Computed values

Q: What does vdW-DF-C09 give for PdPtGe in P4/nmm?
A: The D(E) averaged from about 0.4 eV below to about 0.4 eV above EF is 0.194 states/eV per atom.

Task: estimate the r²SCAN+D3(BJ)-ATM result for neutral C in an interstitial position in V3Pd2 in I4/mmm (25-atom host supercell).
Answer: D(E) averaged from about 0.4 eV below to about 0.4 eV above EF 0.822 states/eV per atom

Task: estimate the DFT-r2SCAN result for a B dopant on a N site (site 5 of 5) in Hf6Zr2CN7 in Pmmm (1 out of 14).
Answer: D(E) averaged from about 0.4 eV below to about 0.4 eV above EF 0.240 states/eV per atom

Task: estimate the DFT-HSE06 result for AuGa2Se4 in P-42m.
Answer: D(E) averaged from about 0.4 eV below to about 0.4 eV above EF 0.390 states/eV per atom

Task: estimate the DFT-r2SCAN result for Co substituting for Ru in MnRuNiAl in F-43m (1 in 8).
Answer: D(E) averaged from about 0.4 eV below to about 0.4 eV above EF 0.469 states/eV per atom, spin polarization P close to the Fermi level 73.28 %, total spin magnetic moment of the cell 33.39 Bohr magnetons and largest local spin magnetic moment μ_spin 3.519 Bohr magnetons

Task: estimate the DFT-r2SCAN result for As substituting for Si (next to 4 Hf, 2 Si and 3 Zr) in HfZrSi2 in Amm2 (1 in 12).
Answer: D(E) averaged from about 0.4 eV below to about 0.4 eV above EF 0.353 states/eV per atom

Task: estimate the DFT-HSE06 result for a neutral Nb vacancy (site 1 of 2) in Ti4TaNb3C8 in C2/m (48-atom cell).
Answer: D(E) averaged from about 0.4 eV below to about 0.4 eV above EF 0.180 states/eV per atom

Q: What does r²SCAN+SOC give for a Pb dopant on a Zr site (6-fold site) in Zr3AlC2 MAX phase in P6_3/mmc (1 out of 18)?
A: The D(E) averaged from about 0.4 eV below to about 0.4 eV above EF is 0.321 states/eV per atom.

Q: What does DFT-PBEsol give for Hf substituting for Nb (site 3 of 6) in Nb2AsP in Cm (8.33% Hf)?
A: The D(E) averaged from about 0.4 eV below to about 0.4 eV above EF is 0.398 states/eV per atom.

Task: estimate the r²SCAN+SOC result for Ta substituting for Ti in TiV5Pd2 in P-4m2 (1 in 4).
Answer: D(E) averaged from about 0.4 eV below to about 0.4 eV above EF 1.157 states/eV per atom

Task: estimate the DFT-r2SCAN result for MoNi5 in F-43m.
Answer: D(E) averaged from about 0.4 eV below to about 0.4 eV above EF 0.953 states/eV per atom

Task: estimate the BEEF-vdW result for an In dopant on a Sn site in Ag6SnSb in P4/mmm (1 out of 4).
Answer: D(E) averaged from about 0.4 eV below to about 0.4 eV above EF 0.291 states/eV per atom

Task: estimate the DFT-r2SCAN result for MnFe2Co8Ni in Cmm2.
Answer: D(E) averaged from about 0.4 eV below to about 0.4 eV above EF 0.820 states/eV per atom, spin polarization P close to the Fermi level -64.36 % and largest local spin magnetic moment μ_spin 3.223 Bohr magnetons

Task: estimate the DFT-PBEsol result for a neutral Pt-site vacancy (next to 3 Pt) in Ba2Pt3Ga in Pmm2 (24-atom host supercell).
Answer: D(E) averaged from about 0.4 eV below to about 0.4 eV above EF 0.470 states/eV per atom

Q: What does SOGGA11 give for a neutral Sr vacancy (next to 12 Pt and 4 Sr) in Sr3Pt8Zn in Cm (36-atom cell)?
A: The D(E) averaged from about 0.4 eV below to about 0.4 eV above EF is 0.515 states/eV per atom.

Task: estimate the DFT-HSE06 result for a neutral Cu-site vacancy in Pt2Cu2Al in R-3m (35-atom host supercell).
Answer: D(E) averaged from about 0.4 eV below to about 0.4 eV above EF 0.427 states/eV per atom

Task: estimate the DFT (LDA) result for NiPtAl2O8 in Pmmm.
Answer: D(E) averaged from about 0.4 eV below to about 0.4 eV above EF 0.539 states/eV per atom

Q: What does DFT-HSE06 give for an Au dopant on a Pd site in Pt5Pd3 in R-3m (1 out of 12)?
A: The D(E) averaged from about 0.4 eV below to about 0.4 eV above EF is 1.174 states/eV per atom.

Q: What does DFT-PBEsol give for VRuFePt in Pmmm (remark: doubtful)?
A: The D(E) averaged from about 0.4 eV below to about 0.4 eV above EF is 0.886 states/eV per atom, the spin polarization P close to the Fermi level is -19.82 % and the largest local spin magnetic moment μ_spin is 1.798 Bohr magnetons.

Q: What does DFT-HSE06 give for ScPt3Al2 in P63/mmc?
A: The D(E) averaged from about 0.4 eV below to about 0.4 eV above EF is 0.198 states/eV per atom.

Task: estimate the DFT-r2SCAN result for a Li dopant on an Ag site (site 3 of 4) in Pt3Ag2 in P1 (1 out of 12).
Answer: D(E) averaged from about 0.4 eV below to about 0.4 eV above EF 0.772 states/eV per atom

Q: What does BLYP give for a Zn dopant on an Al site in Ni2AlO4 in I4_1/amd (1 out of 4)?
A: The D(E) averaged from about 0.4 eV below to about 0.4 eV above EF is 0.469 states/eV per atom, the spin polarization P close to the Fermi level is 90.18 %, the total spin magnetic moment of the cell is 11.01 Bohr magnetons and the largest local spin magnetic moment μ_spin is 1.119 Bohr magnetons.

Task: estimate the DFT-HSE06 result for Ca2Mg3Ga in R-3m.
Answer: D(E) averaged from about 0.4 eV below to about 0.4 eV above EF 0.500 states/eV per atom

Task: estimate the DFT-PBEsol result for a neutral Al-site vacancy (next to 2 Al, 8 Cu and 1 Ni) in NiCu5Al4 in Cm (30-atom host supercell).
Answer: D(E) averaged from about 0.4 eV below to about 0.4 eV above EF 0.346 states/eV per atom